Compound & Space group & Theory & Largest lasting moment of a d shell in the paramagnet [μB] & Largest instantaneous moment of a d shell [μB] & Mass enhancement of the quasiparticles \\
\hline
TiCoIrAl & P4$_2$22 & PBEsol+DMFT & 0.630 & 1.565 & 1.952 \\